Ag6AlIn5O12 (P-31m) | MACE-MPA-0 (machine-learned potential) | modulus of rigidity (Hill average): 36.37 GPa | VRH Young's modulus: 98.09 GPa | ω_max(Γ) of the simulation cell: 583.3 cm⁻¹ | ΔH_mix relative to AgInO2 (P63/mmc) and AgAlO2 (P63/mmc): 19.07 meV per atom | Poisson's ratio (Hill): 0.348 | polycrystalline longitudinal elastic wave velocity vl: 4.809 km/s
B2 MgAu (Pm-3m) | DFT-PBE | density of electronic states g(E) within roughly 0.4 eV on either side of the Fermi level: 0.287 states/eV per atom